At the r2SCAN+rVV10 with HSE06 band edges level, hexagonal MoTe2(0001) covered by Cu(100) (remark: this method failed a lab check: a barrier's change between two metals on one substrate) shows an electron barrier of 0.34 eV and a hole barrier of 0.87 eV. At the r2SCAN+rVV10 with HSE06 band edges level, Cu2ZnSiTe4(001) covered by Ti3AlN(100) (remark: this method failed a lab check: a barrier's change between two metals on one substrate) shows an electron barrier of 0.41 eV and a hole barrier of 0.46 eV.